First-principles data

According to r²SCAN ΔSCF, a Ga atom (with a share of the trapped electrons; neighbours O at 1.86, 1.89 and 1.96 Å; nearest metal Ga at 2.49 Å; 1.52 Å from the defect) at an O vacancy (charge 0; the missing O was bonded to 3 Ga; nearest metals Ga at 1.5 Å, Ga at 1.7 Å, Ga at 2.4 Å, Ga at 3.1 Å and Ga at 3.4 Å) in amorphous Ga-Zn mixed oxide with a molar Ga-to-Zn ratio of 5:1 (remark: not checked against measurements; a learned potential made the glass) has a core-level Ga 2p binding-energy shift (relative to its element's mean in the defect-free film) of -0.36 eV.
At the LAK ΔSCF on r²SCAN geometries level, a Ga atom (neighbours O at 1.85, 1.93, 1.96, 1.98 and 2.12 Å; nearest metal Ga at 3.09 Å) in amorphous indium gallium zinc oxide with an atomic ratio of In:Ga:Zn = 2:3:1 (defect-free, quenched sample 8) (remark: not checked against measurements; a learned potential made the glass) shows a core-level Ga 2p binding-energy shift (relative to its element's mean in the defect-free film) of 0.25 eV.
According to LAK ΔSCF on r²SCAN geometries, a Ga atom (neighbours O at 1.80, 1.83, 1.88 and 1.96 Å; nearest metal Ga at 3.09 Å; 3.34 Å from the defect) at an O vacancy (charge +2; the missing O was bonded to 3 Ga; nearest metals Ga at 2.4 Å, Ga at 2.8 Å, Ga at 2.9 Å, Ga at 3.2 Å and Ga at 3.3 Å) in amorphous indium gallium zinc oxide with an atomic ratio of In:Ga:Zn = 1:4:1 (remark: not checked against measurements; a learned potential made the glass; includes a lasting rearrangement of the glass; without the cell's charged background, about 0.2 eV higher per unit of positive charge) has a core-level Ga 2p binding-energy shift (relative to its element's mean in the defect-free film) of 0.23 eV.
At the HSE06 ΔSCF on r²SCAN geometries level, a Ga atom (with a share of the trapped electrons; neighbours O at 1.86, 1.98 and 1.99 Å; nearest metal Zn at 2.36 Å; 3.17 Å from the defect) at interstitial H (charge -1; as a hydroxyl; nearest metals Zn at 2.2 Å, Ga at 2.2 Å, In at 2.7 Å, Zn at 2.8 Å and Ga at 3.1 Å) in amorphous indium gallium zinc oxide with an atomic ratio of In:Ga:Zn = 1:2:1 (remark: not checked against measurements; a learned potential made the glass; metals trap two of the electrons, and in HSE06 such forms are almost never as stable as charge +1; without the cell's charged background, about 0.2 eV higher per unit of positive charge) shows a core-level Ga 2p binding-energy shift (relative to its element's mean in the defect-free film) of -0.67 eV.
At the r²SCAN ΔSCF level, a Ga atom (neighbours O at 1.92, 1.94, 2.00 and 2.01 Å; H at 1.56 Å; nearest metal Ga at 2.89 Å; 1.56 Å from the defect) at interstitial H (charge -1; as H on metal; nearest metals Ga at 1.6 Å, In at 2.5 Å, Ga at 2.7 Å, Ga at 2.8 Å and In at 3.5 Å) in amorphous In-Ga mixed oxide with a molar In-to-Ga ratio of 1:2 (remark: not checked against measurements; a learned potential made the glass; usually not the lowest form at this charge; includes a lasting rearrangement of the glass; without the cell's charged background, about 0.2 eV higher per unit of positive charge) shows a core-level Ga 2p binding-energy shift (relative to its element's mean in the defect-free film) of -0.47 eV.
At the r²SCAN ΔSCF on HSE06 geometries level, a Ga atom (bonded to 4 O at 1.82 to 1.92 Å; 2.3 Å from the defect's centre; 1.2 Å into the amorphous InGaZnO4 from the interface) at an O vacancy with added H and F (charge +2; 0.6 Å into the amorphous InGaZnO4 from the interface) in a stack of Al2O3 on InGaZnO4 (both amorphous) (remark: atoms' shifts narrowly missed their lab check; one small model of the interface; includes a wider rearrangement of the stack; an unsure alignment) shows a core-level Ga 2p binding-energy shift (relative to the same atom without the defect) of 0.54 eV.
According to LAK ΔSCF on r²SCAN geometries, a Ga atom (with a share of the trapped electrons; neighbours O at 1.87, 1.92 and 1.94 Å; nearest metal Ga at 2.46 Å; 4.96 Å from the defect) at interstitial H (charge -1; as a hydroxyl; nearest metals Zn at 2.4 Å, Zn at 2.5 Å, Ga at 2.6 Å, Ga at 2.8 Å and Zn at 3.0 Å) in amorphous Ga-Zn mixed oxide with a molar Ga-to-Zn ratio of 1:1 (remark: not checked against measurements; a learned potential made the glass; metals trap two of the electrons; includes a lasting rearrangement of the glass; without the cell's charged background, about 0.2 eV higher per unit of positive charge) has a core-level Ga 2p binding-energy shift (relative to its element's mean in the defect-free film) of -0.51 eV.
At the r²SCAN ΔSCF level, the metal atom (of those within 4 Å) whose 1s level changes most at an O vacancy (charge +2) in amorphous In-Ga mixed oxide with a molar In-to-Ga ratio of 1:1 (remark: not checked against measurements; a learned potential made the glass; without the cell's charged background, about 0.2 eV higher per unit of positive charge; some sites include a lasting rearrangement of the glass) shows a core-level Ga 2p binding-energy shift (relative to its element's mean in the defect-free film, mean over 11 sites where that is Ga) of 0.11 eV, a core-level Ga 2p binding-energy shift (relative to its element's mean in the defect-free film, lowest of 11 sites where that is Ga) of -0.69 eV, a core-level Ga 2p binding-energy shift (relative to its element's mean in the defect-free film, highest of 11 sites where that is Ga) of 0.76 eV, a core-level Ga 2p binding-energy shift (relative to its element's mean in the defect-free film, mean over the 5 sites where it's bonded to 4 O) of 0.43 eV and a core-level Ga 2p binding-energy shift (relative to its element's mean in the defect-free film, mean over the 6 sites where it's bonded to 5 O) of -0.17 eV.
At the PBEsol ΔSCF on r²SCAN geometries level, the Ga_As-V_As complex in zinc-blende GaAs (F-43m) (charge -1, atom: Ga with 3 As at 2.39 to 2.40 Å, 2.9 Å from the defect) (remark: such values missed their lab check, which had only other elements; one k-point can split like atoms by about 0.3 eV; less sure, as charge may have moved towards the hole) shows a core-level Ga 2p binding-energy shift (relative to the perfect crystal) of 0.26 eV.
According to HSE06 ΔSCF, a Ga atom (bonded to 5 O at 1.95 to 2.23 Å and 1 Ga at 2.61 Å; 1.9 Å from the defect's centre; 2.1 Å into the β-Ga2O3 from the interface) at an O vacancy (charge 0; 0.8 Å into the β-Ga2O3 from the interface) in a stack of amorphous Al2O3 on the (-201) surface of β-Ga2O3 (remark: atoms' shifts narrowly missed their lab check; one small model of the interface; the glass has partly ordered) has a core-level Ga 2p binding-energy shift (relative to the same atom without the defect) of -0.29 eV.
At the r²SCAN ΔSCF level, a Ga atom (with a share of the trapped electrons; neighbours O at 1.86, 1.91 and 1.93 Å; nearest metal Ga at 2.43 Å; 2.82 Å from the defect) at an O vacancy holding one H (charge -1; as H on metal; the missing O was bonded to 1 Ga and 3 Zn; nearest metals Zn at 1.9 Å, Zn at 2.0 Å, Ga at 2.1 Å, Zn at 2.7 Å and Ga at 2.8 Å) in amorphous indium gallium zinc oxide with an atomic ratio of In:Ga:Zn = 1:3:6 (remark: not checked against measurements; a learned potential made the glass; metals trap two of the electrons, and in HSE06 such forms are almost never as stable as charge +1; without the cell's charged background, about 0.2 eV higher per unit of positive charge) shows a core-level Ga 2p binding-energy shift (relative to its element's mean in the defect-free film) of -0.24 eV.
At the HSE06 ΔSCF on r²SCAN geometries level, a Ga atom (with a share of the trapped electrons; neighbours O at 1.90, 1.92 and 2.12 Å; nearest metal Zn at 2.34 Å; 1.74 Å from the defect) at an O vacancy (charge 0; the missing O was bonded to 1 In, 1 Ga and 2 Zn; nearest metals Ga at 1.7 Å, Zn at 2.0 Å, In at 2.4 Å, Zn at 2.5 Å and Ga at 3.2 Å) in amorphous In-Ga-Zn oxide (In:Ga:Zn = 3:2:1) (remark: not checked against measurements; a learned potential made the glass) shows a core-level Ga 2p binding-energy shift (relative to its element's mean in the defect-free film) of -0.62 eV.